At the PBEsol on r²SCAN geometries level, substitutional Sb on the W site in amorphous W₆₄B₂₀N₁₆ (averaged over sites) (remark: not checked against measurements; a learned potential made the glass; other atoms move most in some hops; some hops don't start from their lowest state; only 2 sites gave a value; sites were chosen for an easy hop of the host's atom) shows a ΔE‡ for the hop into a neighboring W vacancy of 0.07 eV. At the r²SCAN level, Ag on W's site in amorphous Ru46W28N26 (mean over sites) (remark: not checked against measurements; a learned potential made the glass; some hops end in hardly any well; only 2 sites gave a value; sites were chosen for an easy hop of the host's atom) shows a ΔE‡ for the hop into a neighboring W vacancy of 0.93 eV and a ΔQ relative to W self-diffusion (ΔEm − Eb, vacancy mechanism, Eb > 0 for attraction) of -0.12 eV. At the RPBE on r²SCAN geometries level, substitutional Bi on the W site in amorphous W₃₆Si₁₄N₅₀ (averaged over sites) (remark: not checked against measurements; a learned potential made the glass; some hops don't start from their lowest state; sites were chosen for an easy hop of the host's atom) shows a ΔE‡ for the hop into a neighboring W vacancy of 0.85 eV.